DFT results

compound  symmetry  system  theory  remark  result
GaFe₆Si  P4/mmm, #123  -  PBEsol  -  cell length a 3.955 Å; length of lattice vector c 5.609 Å
CoRu₄Hf₅  P4/mmm, #123  -  MGGAC  -  average DOS within approximately ±0.2 eV of the Fermi level 0.348 states/eV per atom
MgK₂H₄  I4/mmm, #139  -  optB88-vdW  -  ΔEf -0.5 eV per atom
Zn₆HgCdTeSe₇  Cm, #8  -  MACE-MPA-0 (machine-learned potential)  -  transverse sound velocity vt of the polycrystalline aggregate 1.895 km s⁻¹; Debye temperature from elastic wave velocities 213.2 K
Li₄OBr₂(100) surface  I4/mmm, #139  5.8 Å thick  rMS-RPBEl  -  CBM depth below vacuum 1.5 eV
Ga₆In₂Se₇S  Cm, #8  sheet, 2 ML  HISS  -  calculated band-gap energy 2.7 eV
Pd₂LaMgGe₂(101̄0) surface  P3̄m1, #164  7.5 Å thick  v2-sregTM  -  WF 4.5 eV
NbLaBa₂O₆  C2/m, #12  Ca-on-Ba substitution (CaBa), 1 of 6 replaced  PBEsol  -  substitutional energy 0.4 eV
Pd₄W(001) surface  I4/m, #87  5.7 Å thick  LDA  -  WF 5.1 eV
Rh₈Ru(100) surface  I4/mmm, #139  8.0 Å thick  r2SCAN  -  average DOS within approximately ±0.2 eV of the Fermi level 1.332 states/eV per atom
Ga₂In₃P₂Sb₃  C2, #5  Si-on-Ga substitution (SiGa), 1 of 6 replaced  optPBE-vdW  doubtful: it includes the strain energy of another functional's geometry  substitutional energy 1.1 eV
In₄P₃Sb  Amm2, #38  As-on-Sb substitution (AsSb), 1 of 4 replaced  SCAN+rVV10  doubtful: it includes the strain energy of another functional's geometry  substitutional energy -0.5 eV
SnCa₂Sr₄GeTe₈  C2/m, #12  -  r2SCAN  -  mixing enthalpy with respect to P2/m Sr₂CaSnTe₄ and P2/m Sr₂CaGeTe₄ 2.087 meV per atom
zircon-type scandium vanadate  I4₁/amd, #141  Ca-on-vanadium substitution (Ca_V), 1 of 8 replaced  PBEsol  -  calculated electronic gap between occupied and empty levels 0.390 eV
PtSc₆P₂Se₃  P1̄, #2  -  HSE06  -  average DOS within approximately ±0.4 eV of the Fermi level 0.381 states/eV per atom
AgBa₂O₄  I4/mmm, #139  -  LDA  -  average DOS within approximately ±0.2 eV of the Fermi level 0.489 states/eV per atom
InGa3Sb4  Pm  neutral Sb vacancy (site 2 of 4), 32-atom cell, from the pure elements  r2SCAN  doubtful  formation enthalpy 2.6 eV
laurionite-type HPbOI(010) surface  -  6.3 Å thick  HSE06  -  E_vac − E_VBM 6.0 eV
MnAlB  C2/m  (010) surface, 7.3 Å film  r2SCAN  -  γ_surf 2.1 J/m²
RbScGeCl6  P312  (11-20) surface, 13.3 Å film  HSE06  -  E_vac − E_VBM 7.1 eV
ZnCoRhTi  F4̄3m, #216  neutral Rh-on-Co antisite defect (RhCo), simulation box of 32 atoms  r2SCAN  -  average DOS within approximately ±0.4 eV of the Fermi level 0.260 states/eV per atom
Ni2Au3CuSn6  P-31m  -  r2SCAN  -  cell length a 7.193 Å; length of lattice vector c 5.324 Å
RbCl₂F  P4/mmm, #123  neutral vacancy on the F sublattice (VF), 32-atom cell, chemical potentials of the pure elements  HSE06  -  formation enthalpy 2.4 eV
IrTaCa  P4/nmm, #129  -  optPBE-vdW  -  average DOS within approximately ±0.2 eV of the Fermi level 0.667 states/eV per atom
NbMo3WAl  Cm  -  r2SCAN  -  average volume per atom 16 Å^3/atom
Pt5Se9Te  P1  Fe substituting for Pt (site 5 of 5), 1 in 10  rVV10  -  substitutional energy 0.6 eV
defect chalcopyrite Al₂HgTe₄  -  Cd-on-Al substitution (CdAl) (site 2 of 2), 1 of 10 replaced  vdW-DF3-opt1  -  calculated widest band gap in the vicinity of the Fermi level 0.987 eV; calculated electronic gap between occupied and empty levels 0.000 eV
AgSrTeF  P4/nmm, #129  -  r2SCAN+D3(BJ)-ATM  -  calculated widest band gap in the vicinity of the Fermi level 1.859 eV; calculated electronic gap between occupied and empty levels 1.859 eV
Y5PtZn4  P4/mmm  (101) surface, 3.5 Å film  HSEsol  -  calculated band-gap energy 0.0 eV
Au₂InSb(100) surface  Pmmn, #59  6.5 Å thick  PBEsol  -  calculated band-gap energy 0.0 eV
Cu₂BaSi(101̄0) surface  P6₃/mmc, #194  10.7 Å thick  r2SCAN  -  average DOS within approximately ±0.2 eV of the Fermi level 0.331 states/eV per atom
GaPdY₂(110) surface  P4/mmm, #123  4.9 Å thick  PBEsol  -  calculated band-gap energy 0.0 eV